When InP(110) + 8.2 O/nm² (adsorbed on the bare surface) (periodic surface cell, 1.47 nm² in area) is calculated with r2SCAN+rVV10 (remark: a rebuilt layer, which a real surface needn't reach), the mean Bader charge (added O bonded to 1 In and 1 P, with at least one of those over 0.6 Å above it) is -1.52 e, the mean O-P bond length (added O bonded to 1 In and 1 P, with at least one of those over 0.6 Å above it) is 1.528 Å and the mean O-In bond length (added O bonded to 1 In and 1 P, with at least one of those over 0.6 Å above it) is 2.226 Å.
When an Na atom inserted into amorphous W64B20N16 (optimized from starting points in the largest free-volume pockets, avg. over sites) is calculated with r2SCAN (remark: not checked against measurements; a learned potential made the glass), the E_sol vs. bulk Na is 2.55 eV.
When a surface Cu atom (bonded to 8 Cu, and to N of the adsorbate; 0.1 Å above the adsorbate-free surface's top heavy atom; one of 4 alike) beside adsorbed atomic N on Cu(100) (clean surface) (adsorbed at an areal density of 0.99/nm²) is calculated with RPBE ΔSCF on r2SCAN+rVV10 geometries, the binding energy of the Cu 2p3/2 photoemission line (zero at the Fermi level, calibrated using one measured line) is 932.59 eV and the ΔEB(Cu 2p3/2) relative to the substrate line is -0.22 eV.
When a substitutional In impurity at the Sn site (In_{Sn}) in rutile stannic oxide (P4_2/mnm) (total spin moment of 1 μB in the 0 charge state and 0 μB in the -1 charge state) is calculated with HSE06, the charge-state transition level (0/-) referenced to the VBM is 0.54 eV and the charge-state transition level (0/-) under the CBM is 2.33 eV.
We ran r2SCAN ΔSCF on r2SCAN+rVV10 geometries on a surface Hf atom (bonded to 5 O, and to S of the adsorbate; 1.6 Å below the adsorbate-free surface's top heavy atom) beside adsorbed atomic S on hydroxylated (-111) surface of monoclinic HfO2 with 2.3 terminal and 2.3 bridging OH groups per nm² (adsorbed at an areal density of 0.76/nm²) (remark: its lab check passed, but had no case like this; a bond of the surface opens; less sure for a transition metal in a compound) and found that its ΔEB(Hf 4f7/2) relative to the substrate line is -0.02 eV, its Hf 4f7/2 core-level shift excluding final-state screening, relative to the same line of the substrate is -0.10 eV and its core-hole screening contribution to the Hf 4f7/2 BE shift relative to the substrate signal is 0.08 eV.
When a Zn atom (bonded to 4 O at 1.94 to 2.06 Å) in amorphous Ga-Zn oxide (Ga:Zn = 1:2) (defect-free, quenched sample 3) is calculated with r2SCAN (remark: such values missed their lab check; a learned potential made the glass), the ⁶⁷Zn C_Q is 18.0 MHz and the EFG asymmetry parameter η is 0.41.
We ran B2GP-PLYP-D3(BJ)//ωB97X-D3(BJ) on the gas-phase dissociative ionization e⁻ + CoCp(NCMe) → CoCp⁺ + MeCN + 2 e⁻ (NCMe: acetonitrile) (remark: not checked against measurements; a ground state's spin is unsure; spin-contaminated) and found that its reaction threshold energy from thermochemistry at 0 K is 7.98 eV.
When a Zn atom (bonded to 3 O; to 4 O without the defect; 1.92 Å from the defect) at an O vacancy (charge 0; the missing O was bonded to 1 Ga and 2 Zn; nearest metals Zn at 1.5 Å, Ga at 1.7 Å, Zn at 1.9 Å, Ga at 3.2 Å and In at 3.6 Å) in amorphous In-Ga-Zn oxide (In:Ga:Zn = 1:4:1) is calculated with r2SCAN (remark: such values missed their lab check; a learned potential made the glass; includes a lasting rearrangement of the glass; the sign means little, as η is near 1), the ⁶⁷Zn C_Q is -29.3 MHz and the EFG asymmetry parameter η is 0.91.
When a defect pair of a substitutional Mg impurity at the Si site and a substitutional vanadium impurity at the Si site in 4H-silicon carbide (P6_3mc) (4H polytype, charge 0, spin 1/2, on the hexagonal site of Si and the quasi-cubic site of Si, about C1 symmetry, nucleus: C with 3 Si at 1.85 to 1.86 Å and 1 Mg at 2.16 Å, with the most spin) is calculated with DD-PBE0 on HSE06 geometries, the isotropic ¹³C hyperfine coupling constant is 33.0 MHz, the dipolar part of the ¹³C hyperfine interaction, (A∥ − A_iso)/2 is 40.9 MHz and the spin-up minus spin-down electron count in the atom's Voronoi cell is 0.425 electrons.
When the dissociation of adsorbed CH3CH2I into adsorbed CH2CH2I and H on Ir(111) at an EtCp precoverage of 1.9 nm⁻² (slab area 1.61 × 10⁻¹⁴ cm² per cell) is calculated with rev-vdW-DF2 (remark: this method missed its lab check on clean surfaces' barriers; any barrier to entering the layer is left out; further bonds break past the saddle), the energy of the activated complex relative to the reactant in the gas phase is -0.63 eV.
We ran RPBE//rev-vdW-DF2 on the NiCl2* → NiCl* + Cl* step on Ni-terminated δ-Ni2Si(100), indexed with b < a < c, at an I precoverage of 5.7 nm⁻² (slab area 1.05 × 10⁻¹⁴ cm² per cell) (remark: it may split as it lands; the barrier may be too low, as DFT didn't follow the whole path) and found that its intrinsic activation energy of the surface step, from the adsorbed reactant is 0.82 eV.
When diffusion of interstitial H in tungsten disilicide (I4/mmm) ((001) in-plane diffusion, highest-lying saddle configuration, hydrogen neighboured by 2 Si and 1 W) is calculated with r2SCAN, the H Bader charge is -0.79 e and the H Bader volume is 4.3 Å3.
We ran optB88-vdW//rev-vdW-DF2 on the reaction Ti(CH3)2Cp2* → Ti(CH3)2(Cp)* + (Cp)* on N/Ti-terminated TiN(100) (remark: this method puts whole depositions too far uphill) and found that its ΔE of reaction with adsorbates at infinite separation is -1.16 eV.
We ran HSE06 on Se on Si's site with added H near the interface of SiO2 on Si(001) (3.7 Å into the Si from interface 1) (remark: one site in one model; not checked against measurements) and found that its binding energy (positive = bound) relative to interstitial H located 7.1 Å into the Si, with the Fermi level at the Si valence band maximum is 0.92 eV, its binding energy with respect to the hydrogen interstitial 7.1 Å deep in the silicon (positive when bound) for a Fermi level in the middle of the silicon band gap is 1.83 eV and its H binding energy referenced to an interstitial site 7.1 Å inside the Si (Fermi energy at the CBM of Si, positive if favorable) is 1.54 eV.
When the fcc Rh Σ9 (221)[1-10] symmetrical tilt grain boundary containing Ag (occupying Rh lattice sites, 4.62 solutes per nm²) is calculated with LAK + Landauer transport (remark: the same calculation in r2SCAN missed its lab check on pure metals' clean boundaries; may not be converged), the solute contribution to the specific grain boundary resistance is 0.154 fΩ m², the area-specific resistance is 0.551 fΩ m², the electron reflection coefficient R (mean) is 55.6 % and the Landauer G/A is 1.010 ×10¹⁵ S/m².
We ran HSE06 on a substitutional W impurity at the Al site (W_{Al}) in alpha-aluminum oxide (R-3c) (total spin moment of 2 μB in the +1 charge state and 3 μB in the 0 charge state) (remark: a lower state was found) and found that its generalised configuration coordinate offset ΔQ between the +1 and 0 charge states is 0.92 amu^½ Å and its largest atom displacement on changing charge state, +1/0 is 0.08 Å.
When BP:Ge (F-43m, [Ge] = 1.3×10²¹ cm⁻³, 3.12% of the B sublattice) (periodically repeated neutral dopants, lattice constants fixed at the undoped r2SCAN values, no SOC) is calculated with LAK on r2SCAN geometries (remark: not checked against measurements), the EF − E_CBM of the pure host at equal electron concentration with a homogeneous compensating background charge is 0.297 eV.
We ran LAK on r2SCAN geometries on an In atom (with a share of the trapped electrons; neighbours O at 2.17, 2.22, 2.22, 2.25 and 2.64 Å; nearest metal In at 2.83 Å; 5.46 Å from the defect) at interstitial H (charge -1; as a hydroxyl; nearest metals Zn at 2.4 Å, In at 2.6 Å, In at 2.7 Å, Zn at 2.8 Å and In at 2.9 Å) in In-Zn-O in the amorphous phase (In:Zn at. ratio 2:1) (remark: such values missed their lab check, which had only other elements; a learned potential made the glass; it may ionize in a larger cell; metals trap two of the electrons, and in HSE06 such forms are almost never as stable as charge +1; includes a lasting rearrangement of the glass) and found that its ¹¹⁵In quadrupolar coupling constant C_Q is 204 MHz and its EFG asymmetry parameter η is 0.89.
We ran RPBE//r2SCAN+rVV10 on the reaction HF(g) → HF(surface, split or whole) on HF-covered fluorinated anatase TiO2(001) (4.7 terminal F and 0.8 adsorbed HF per nm²) (periodic surface cell, 1.28 nm² in area) (remark: not checked against measurements; a rebuilt layer, which a real surface needn't reach) and found that its coverage-averaged reaction energy, 0 → this coverage is -0.30 eV.
We ran r2SCAN on Cl at a vacancy of Ti near Ti on Al's site in TiAl2 (Cmmm) (replacing one 4j Al atom, with the a axis shorter than b) and found that its off-site displacement of Cl relative to the nearest Ti site of the defect-free lattice is 0.87 Å.
We ran LAK on r2SCAN geometries on an O atom (bonded to 4 In; 3.71 Å from the defect) at an O vacancy holding two H (charge +2; as one H on metal and a hydroxyl; the missing O was bonded to 1 In and 2 Ga; nearest metals Ga at 2.0 Å, Ga at 2.1 Å, In at 2.4 Å, In at 3.0 Å and Ga at 3.7 Å) in amorphous In-Ga oxide (In:Ga = 2:1) (remark: such values missed their lab check; a learned potential made the glass) and found that its ¹⁷O QCC (C_Q) is 1.60 MHz.
We ran r2SCAN on an O atom (bonded to 2 In and 1 Ga; 3.03 Å from the defect) at an O vacancy (charge 0; the missing O was bonded to 2 In and 1 Ga; nearest metals In at 1.6 Å, Ga at 1.8 Å, In at 2.7 Å, Ga at 3.0 Å and Ga at 3.3 Å) in In-Ga-O in the amorphous phase (In:Ga at. ratio 1:2) (remark: not checked against measurements; a learned potential made the glass; with the core hole its sign may differ) and found that its O 1s binding energy shift in the initial-state approximation, relative to the O mean in the pristine film is 0.24 eV and its initial-state chemical shift of the O 1s XPS binding energy from the same atom's defect-free value is 0.28 eV.
We ran ωB97M-V/SMD//B3LYP-D4 with 12 explicit outer waters on aqueous [Bi(C2H5O7P2)(H2O)4] (roughly pentagonal bipyramidal, singlet, ligand bound by 1 alcohol O and 2 phosphoryl O, protonated at phosphoryl O ×2; ligand, in any protonation state: 1-hydroxyethane-1,1-diphosphonate) and found that its total IAO charge on the outer water molecules is 0.00 e.
We ran HSE06 on an Ag substitutional (Ag_{C}) in carbon (Fd-3m) (charge -1, spin 1, about C3v symmetry, nucleus: C with 4 C at 1.51 to 1.55 Å, 3.98 Å from the atom with the most spin, mean of 3 alike) and found that its isotropic ¹³C hyperfine coupling constant is 12.3 MHz, its dipolar part of the ¹³C hyperfine interaction, (A∥ − A_iso)/2 is 1.41 MHz, its spin-up minus spin-down electron count in the atom's Voronoi cell is 0.022 electrons, its Ns↑ − Ns↓ in the atom's PAW sphere is 0.004 electrons and its PAW-sphere p spin population of the atom is 0.013 electrons.